Simulation summary

Compound & Case & Functional & Remark & Result \\
\hline
aqueous oxidation of the Ge-H bond in GeH$_{3}$-H by H$_{2}$O$_{2}$ with HCl & one-step oxidation by 1 molar preassociated etchant with 3 added explicit waters & ωB97M-V/C-PCM//B3LYP-D4 & this method missed its lab check & free energy of the pre-reaction complex with respect to the isolated reactants at 25 °C 33.4 kJ/mol; product-complex free energy at 25 °C, referenced to the free reactants -356.9 kJ/mol \\
the aqueous cleavage of the Si-N bond of Si(OSiH3)2(NH2)-NHSiH3 (a cluster model of silicon oxynitride) by H2F3⁻ & 3 further explicit waters, etchant at 1 mol/L, associative path & LC-ωPBE-D3(BJ)/SMD//B3LYP-D4 & this method missed its lab check & free energy of the pre-reaction complex with respect to the isolated reactants at 25 °C 16.8 kJ/mol; Gibbs free energy of the first transition state (Si-F bond formation) relative to the separated reactants at 25 °C 29.5 kJ/mol; ΔG(INT1, adduct) at 25 °C relative to separated reactants -27.4 kJ/mol; ΔG(IM2) relative to isolated reactants (adduct, T = 25 °C) -4.8 kJ/mol; ΔG(isolated reactants → TS3) at 25 °C with the Si-F bond forming in TS3 18.7 kJ/mol; Gibbs energy of the third reaction intermediate (adduct) minus the summed Gibbs energies of the individual reactants at 25 °C -58.2 kJ/mol \\
the aqueous cleavage of the Si-C bond of SiF3-CH2SiH3 (a cluster model of SiC or SiCO) by OH⁻ with N(CH3)4⁺ & 3 further explicit waters, etchant at 1 mol/L, its parts already together, associative path & LC-ωPBE-D3(BJ)/SMD//B3LYP-D4 & this method missed its lab check & free energy of the pre-reaction complex with respect to the isolated reactants at 25 °C 24.0 kJ/mol; Gibbs free energy of the intermediate (adduct) relative to the separated reactants at 25 °C -59.0 kJ/mol; free-energy barrier height of TS2 vs. free reactants (Si–O made, Si–C broken, H transferred), 25 °C 82.9 kJ/mol; product-complex free energy at 25 °C, referenced to the free reactants -144.1 kJ/mol \\
cleavage of the Ge-H bond of GeH$_{2}$(GeH$_{3}$)-H (a cluster model of germanium) by OH⁻ with N(CH$_{3}$)$_{4}$⁺ in aqueous solution & direct mechanism with no adduct intermediate, 3 additional explicit waters, preformed etchant complex at 1 mol/L & r2SCAN-D4/SMD//B3LYP-D4 & this method missed its lab check & free energy of the pre-reaction complex with respect to the isolated reactants at 25 °C 26.9 kJ/mol; ΔG(INT) relative to isolated reactants (bond cleaved, new group on central atom, T = 25 °C) 105.5 kJ/mol; product-complex free energy at 25 °C, referenced to the free reactants 10.6 kJ/mol \\
the aqueous cleavage of the Ge-O bond of Ge(GeH3)(OH)2-OGeH3 (a cluster model of germanium's native oxide) by HF2⁻ & 3 further explicit waters, etchant at 1 mol/L, associative path & ωB97M-V/SMD//B3LYP-D4 & this method missed its lab check & free energy of the pre-reaction complex with respect to the isolated reactants at 25 °C 13.5 kJ/mol; Gibbs free energy of the first transition state (Ge-F bond formation) relative to the separated reactants at 25 °C 36.9 kJ/mol; Gibbs free energy of the intermediate (adduct) relative to the separated reactants at 25 °C 28.9 kJ/mol; relative Gibbs energy of TS2 (Ge-O cleavage and H transfer, 25 °C, separated reactants = 0) 41.0 kJ/mol; product-complex free energy at 25 °C, referenced to the free reactants 25.3 kJ/mol \\
the aqueous oxidation of the Si-Ge bond of SiH2(OH)-GeH3 (a cluster model of SiGe) by H2O2 with HCl & 3 further explicit waters, etchant at 1 mol/L, its parts already together, multistep oxidation & r2SCAN-D4/SMD//B3LYP-D4 & this method missed its lab check & free energy of the pre-reaction complex with respect to the isolated reactants at 25 °C 16.1 kJ/mol; ΔG‡(TS1) relative to separated reactants (Si–O formation + 2 H transfers, 25 °C) 47.2 kJ/mol; Gibbs free energy of the intermediate (adduct) relative to the separated reactants at 25 °C 39.3 kJ/mol; Gibbs free energy of TS2 relative to separated reactants (Ge–O formation, Si–Ge cleavage, O–O cleavage and 2 H transfers, 25 °C) 40.6 kJ/mol; product-complex free energy at 25 °C, referenced to the free reactants -448.3 kJ/mol \\
breaking of the silicon-oxygen (Si-O) bond of Si(CH$_{2}$OH)(OH)$_{2}$-OSiH$_{3}$, a cluster model of a low-k film or a silane monolayer, by the F⁻ anion in water & explicit solvation by 3 further H2O, 1 mol dm⁻³ etchant, by an associative mechanism & LC-ωPBE-D3(BJ)/SMD//B3LYP-D4 & this method missed its lab check & free energy of the pre-reaction complex with respect to the isolated reactants at 25 °C 21.6 kJ/mol; Gibbs free energy of the first transition state (Si-F bond formation) relative to the separated reactants at 25 °C 43.2 kJ/mol; Gibbs free energy of the intermediate (adduct) relative to the separated reactants at 25 °C 29.2 kJ/mol; ΔG$_{TS2}$ relative to the free reactants (Si-O breaking, T = 25 °C) 65.1 kJ/mol; product-complex free energy at 25 °C, referenced to the free reactants 41.6 kJ/mol \\
breaking of the Si-Ge bond in a cluster model of SiGe, Si(OH)F$_{2}$-GeH$_{3}$, on reaction with HF in the aqueous phase & explicit solvation by 3 further H2O, 1 mol dm⁻³ etchant, by an associative mechanism & PBE0-D3(BJ)/SMD//B3LYP-D4 & this method missed its lab check & free energy of the pre-reaction complex with respect to the isolated reactants at 25 °C 16.4 kJ/mol; ΔG‡(TS1) relative to separated reactants (Si–F formation + 2 H transfers, 25 °C) 37.3 kJ/mol; Gibbs free energy of the intermediate (adduct) relative to the separated reactants at 25 °C 13.3 kJ/mol; relative Gibbs energy of TS2 at 25 °C (Si-Ge cleavage and 2 H transfers, separated reactants set to zero) 74.8 kJ/mol; product-complex free energy at 25 °C, referenced to the free reactants -70.3 kJ/mol \\
breaking of the Si-O bond in a cluster model of SiO$_{2}$, Si(OH)$_{2}$F-OSi(OH)$_{3}$, on reaction with H$_{3}$PO$_{4}$ in the aqueous phase & 1 further explicit water, etchant at 1 mol/L, associative path & ωB97M-V/SMD//B3LYP-D4 & this method missed its lab check & free energy of the pre-reaction complex with respect to the isolated reactants at 25 °C 0.7 kJ/mol; ΔG(INT1, adduct) at 25 °C relative to separated reactants 20.1 kJ/mol; ΔG of TS2 vs. separated reactants (H transfer, 25 °C) 51.0 kJ/mol; ΔG(IM2) relative to isolated reactants (adduct, T = 25 °C) 47.8 kJ/mol; relative Gibbs energy of TS3 (Si-O scission, 25 °C, separated reactants = 0) 51.0 kJ/mol; product-complex free energy at 25 °C, referenced to the free reactants 22.0 kJ/mol \\
acidic Si–N hydrolysis (cluster: Si(OH)$_{3}$-N(CH$_{3}$)SiH$_{3}$, model for: SiCN, etchant: aq. H$_{3}$O⁺) & explicit solvation by 3 further H2O, 1 mol dm⁻³ etchant, by an associative mechanism & r2SCAN-D4/SMD//B3LYP-D4 & this method missed its lab check & free energy of the pre-reaction complex with respect to the isolated reactants at 25 °C 11.4 kJ/mol; Gibbs free energy of the first transition state (Si-O bond formation) relative to the separated reactants at 25 °C 30.5 kJ/mol; Gibbs free energy of the intermediate (adduct) relative to the separated reactants at 25 °C 16.5 kJ/mol; relative Gibbs energy of TS2 (Si-N cleavage and H transfer, 25 °C, separated reactants = 0) 27.9 kJ/mol; product-complex free energy at 25 °C, referenced to the free reactants -52.1 kJ/mol \\
NH$_{3}$-promoted aqueous-phase hydrolysis of the Sn-O linkage in the Sn(OH)$_{3}$-OSn(OH)$_{3}$ cluster representing SnO$_{2}$ & 3 additional explicit water molecules, 1 M etchant, hydrolysis & ωB97M-V/C-PCM//B3LYP-D4 & this method missed its lab check; includes the metal's uptake of water; the metal may hold too few waters; forms with a further bridge, which can be much lower, were left out & free energy of the pre-reaction complex with respect to the isolated reactants at 25 °C -134.2 kJ/mol; activation free energy ΔG‡ for breaking the Sn-O bond at 25 °C (referenced to infinitely separated reactants) -90.7 kJ/mol; product-complex free energy at 25 °C, referenced to the free reactants -88.2 kJ/mol \\
cleavage of the Si–N bond in the cluster model Si(OSiH$_{3}$)$_{3}$–NHSiH$_{3}$ of silicon oxynitride by HF with H$_{3}$PO$_{4}$ in water & 3 more waters included explicitly, 1 mol dm⁻³ etchant with its components already associated, proceeds associatively & r2SCAN-D4/SMD//B3LYP-D4 & this method missed its lab check & free energy of the pre-reaction complex with respect to the isolated reactants at 25 °C 22.7 kJ/mol; ΔG‡(TS1) relative to separated reactants (Si–F formation + 2 H transfers, 25 °C) 50.8 kJ/mol; Gibbs free energy of the intermediate (adduct) relative to the separated reactants at 25 °C 3.9 kJ/mol; ΔG$_{TS2}$ relative to the free reactants (Si-N breaking, T = 25 °C) 17.8 kJ/mol; product-complex free energy at 25 °C, referenced to the free reactants -28.9 kJ/mol \\
aqueous cleavage of the Sn-O bond of Sn(CH3)(OH)2-OSn(OH)2CH3 (a cluster model of a tin-oxo resist) by F⁻ & 3 additional explicit water molecules, 1 M etchant, pathway in which the metal first binds the incoming group & ωB97M-V/C-PCM//B3LYP-D4 & this method missed its lab check; includes the metal's uptake of water; the metal may hold too few waters; forms with a further bridge, which can be much lower, were left out & free energy of the pre-reaction complex with respect to the isolated reactants at 25 °C -27.9 kJ/mol; ΔG$_{TS2}$ relative to the free reactants (Sn-O breaking, T = 25 °C) -15.6 kJ/mol; product-complex free energy at 25 °C, referenced to the free reactants -30.2 kJ/mol \\
oxidation of the Ge–H bond in GeH$_{3}$-H by ClO⁻ in water & concerted oxidation with 3 additional explicit waters, etchant concentration 1 mol L⁻¹ & ωB97M-V/SMD//B3LYP-D4 & this method missed its lab check & free energy of the pre-reaction complex with respect to the isolated reactants at 25 °C 27.4 kJ/mol; Gibbs energy of the transition state relative to the separated reactants (Ge-O forms, H-O forms, Ge-H breaks and O-Cl breaks, 25 °C) 134.8 kJ/mol; product-complex free energy at 25 °C, referenced to the free reactants -318.9 kJ/mol \\
Sc–N bond cleavage in ScF$_{2}$(H$_{2}$O)-NHSc(OH)$_{2}$(H$_{2}$O) (a cluster model of ScN) by OH⁻ in aqueous solution & 3 additional explicit water molecules, 1 M etchant, hydrolysis & LC-ωPBE-D3(BJ)/SMD//B3LYP-D4 & this method missed its lab check; includes the metal's uptake of water; the metal may hold too few waters; forms with a further bridge, which can be much lower, were left out & free energy of the pre-reaction complex with respect to the isolated reactants at 25 °C -90.5 kJ/mol; Gibbs energy of the transition state relative to the separated reactants (Sc-N breaking and H transfer, 25 °C) -43.9 kJ/mol; product-complex free energy at 25 °C, referenced to the free reactants -149.8 kJ/mol \\
the aqueous cleavage of the Ta-O bond of TaO(OH)2-OTaO(OH)2 (a cluster model of Ta2O5) by OH⁻ & 3 further explicit waters, etchant at 1 mol/L, hydrolysis & LC-ωPBE-D3(BJ)/SMD//B3LYP-D4 & this method missed its lab check; includes the metal's uptake of water; the metal may hold too few waters; forms with a further bridge, which can be much lower, were left out & free energy of the pre-reaction complex with respect to the isolated reactants at 25 °C -137.7 kJ/mol; activation free energy ΔG‡ for breaking the Ta-O bond at 25 °C (referenced to infinitely separated reactants) -84.8 kJ/mol; product-complex free energy at 25 °C, referenced to the free reactants -90.6 kJ/mol \\
aqueous cleavage of the Si-O bond of Si(OH)2-O in the ring Si(OH)2O(SiH2O) (a cluster model of strained SiO2) by F⁻ with NH4⁺ & 3 more waters included explicitly, 1 mol dm⁻³ etchant with its components already associated, proceeds associatively & LC-ωPBE-D3(BJ)/SMD//B3LYP-D4 & this method missed its lab check & free energy of the pre-reaction complex with respect to the isolated reactants at 25 °C 10.1 kJ/mol; Gibbs free energy of the first transition state (Si-F bond formation) relative to the separated reactants at 25 °C 24.9 kJ/mol; Gibbs free energy of the intermediate (adduct) relative to the separated reactants at 25 °C -28.6 kJ/mol; ΔG$_{TS2}$ relative to the free reactants (Si-O breaking, T = 25 °C) -22.6 kJ/mol; product-complex free energy at 25 °C, referenced to the free reactants -74.6 kJ/mol \\
the aqueous oxidation of the Ge-H bond of GeH(SiH3)2-H (a cluster model of SiGe) by HO2⁻ & 3 further explicit waters, etchant at 1 mol/L, one-step oxidation & ωB97M-V/SMD//B3LYP-D4 & this method missed its lab check & free energy of the pre-reaction complex with respect to the isolated reactants at 25 °C 20.5 kJ/mol; product-complex free energy at 25 °C, referenced to the free reactants -329.8 kJ/mol \\
aqueous F⁻-assisted H$_{2}$O$_{2}$ oxidation of the Si-Si bond of SiHF$_{2}$-SiH$_{3}$, a cluster model for silicon & 1 mol dm⁻³ preassociated etchant, 3 further water molecules treated explicitly, oxidation in more than one elementary step & DLPNO-CCSD(T)/CBS//B3LYP-D4 plus ωB97M-V/SMD solvation & this method missed its lab check & free energy of the pre-reaction complex with respect to the isolated reactants at 25 °C 22.1 kJ/mol; ΔG(INT1, adduct) at 25 °C relative to separated reactants 15.0 kJ/mol; ΔG(separated reactants → TS2) at 25 °C with 3 H transfers in TS2 46.4 kJ/mol; ΔG(IM2) relative to isolated reactants (adduct, T = 25 °C) 9.4 kJ/mol; Gibbs energy of the third transition state relative to the separated reactants (Si-O forms, Si-Si breaks, O-O breaks and 3 H transfers, 25 °C) 35.8 kJ/mol; product-complex free energy at 25 °C, referenced to the free reactants -579.1 kJ/mol \\
the aqueous cleavage of the Sb-O bond of Sb(OH)2-OSb(OH)2 (a cluster model of the native oxide of a III-V compound of Sb) by acid hydrolysis with H3O⁺ & 3 further explicit waters, etchant at 1 mol/L, associative path & PBE0-D3(BJ)/SMD//B3LYP-D4 & this method missed its lab check; probably too high, as the hydronium must stay beside the bond & free energy of the pre-reaction complex with respect to the isolated reactants at 25 °C 11.0 kJ/mol \\
Si–Ge bond cleavage in SiH$_{3}$-GeH$_{3}$ (a cluster model of SiGe) by HF together with H$_{3}$O⁺ in aqueous solution & direct mechanism with no adduct intermediate, 3 additional explicit waters, preformed etchant complex at 1 mol/L & r2SCAN-D4/SMD//B3LYP-D4 & this method missed its lab check & free energy of the pre-reaction complex with respect to the isolated reactants at 25 °C 29.5 kJ/mol; Gibbs energy of activation Δ‡G with respect to the separate reactants (Si-F forms as Si-Ge breaks, transfer of 3 H, T = 25 °C) 118.2 kJ/mol; product-complex free energy at 25 °C, referenced to the free reactants -39.6 kJ/mol \\
HF-aided water scission of the Si-O bond in Si(OH)$_{3}$-OH, in the aqueous phase & explicit solvation by 3 further H2O, 1 mol dm⁻³ etchant, by an associative mechanism & r2SCAN-D4/SMD//B3LYP-D4 & this method missed its lab check & free energy of the pre-reaction complex with respect to the isolated reactants at 25 °C 12.4 kJ/mol; Gibbs free energy of the first transition state (Si-O bond formation) relative to the separated reactants at 25 °C 61.8 kJ/mol; ΔG(INT1, adduct) at 25 °C relative to separated reactants 57.0 kJ/mol; ΔG(IM2) relative to isolated reactants (adduct, T = 25 °C) 71.3 kJ/mol; Gibbs energy of the third reaction intermediate (adduct) minus the summed Gibbs energies of the individual reactants at 25 °C 56.8 kJ/mol; product-complex free energy at 25 °C, referenced to the free reactants 14.1 kJ/mol \\
Zr–O bond cleavage in Zr(OH)$_{3}$-OZr(OH)$_{3}$ (a cluster model of ZrO$_{2}$) by HF$_{2}$⁻ in aqueous solution & 2 additional explicit water molecules, 1 M etchant, pathway in which the metal first binds the incoming group & PBE0-D3(BJ)/SMD//B3LYP-D4 & this method missed its lab check; includes the metal's uptake of water; the metal may hold too few waters; forms with a further bridge, which can be much lower, were left out & free energy of the pre-reaction complex with respect to the isolated reactants at 25 °C -18.6 kJ/mol; Gibbs free energy of the first transition state (Zr-F bond formation) relative to the separated reactants at 25 °C -7.1 kJ/mol; relative Gibbs energy of intermediate 1 (bond intact, new group other than H2O on the metal center, 25 °C, separated reactants = 0) -61.8 kJ/mol; ΔG$_{TS2}$ relative to the free reactants (Zr-F bond forming, T = 25 °C) -48.8 kJ/mol; Gibbs free energy of the second intermediate (bond intact, new non-water ligand on the metal) relative to the separated reactants at 25 °C -106.6 kJ/mol; TS3 free energy referenced to the free reactants (H transfer, 25 °C) -54.4 kJ/mol \\
the aqueous cleavage of the Si-C bond of Si(OH)3-CH3 (a cluster model of a low-k organosilicate) by water & 1 further explicit water, in pure water, direct path with no adduct & ωB97M-V/SMD//B3LYP-D4 & this method missed its lab check & free energy of the pre-reaction complex with respect to the isolated reactants at 25 °C 13.7 kJ/mol; free-energy level of the transition state relative to the separated reactants, Si-O bond making with Si-C scission and H transfer, 25 °C 206.4 kJ/mol; product-complex free energy at 25 °C, referenced to the free reactants -72.6 kJ/mol \\